First-principles data

- perovskite (SrZrO3)_8 cell with 1 H inserted interstitially and Sc occupying 1 of the Zr positions, lowest arrangement found, stress-free, space group P1: r2SCAN+rVV10 (remark: not checked against measurements) average Sr–ligand bond length 2.664 Å, shortest Sr bond length 2.477 Å, effective CN of Sr atoms 7.7, maximum atomic displacement of Sr relative to its ideal position 0.29 Å, average Zr–ligand bond length 2.098 Å, shortest Zr bond length 1.987 Å